rhombohedral CoNi2Pd intermetallic (R3m) by DFT (r2SCAN) => colour CIELAB (L*) 88, colour CIELAB (a*) 0.00, colour CIELAB (b*) 2, colour CIELAB (C*) 2
monoclinic scandium nickel silicide Sc3Ni7Si4 (C2/m) by DFT (r2SCAN) => colour CIELAB (L*) 79, colour CIELAB (a*) 0.00, colour CIELAB (b*) 4, colour CIELAB (C*) 4
monoclinic BiSeSn4Te2 (P2/m) by r2SCAN+rVV10 => colour CIELAB (L*) 89, colour CIELAB (a*) 2, colour CIELAB (b*) 0.00, colour CIELAB (C*) 2
orthorhombic hafnium titanium nickel germanide Hf2TiNi4Ge4 (Immm) by DFT (r2SCAN) => colour CIELAB (L*) 76, colour CIELAB (a*) 2, colour CIELAB (b*) 5, colour CIELAB (C*) 5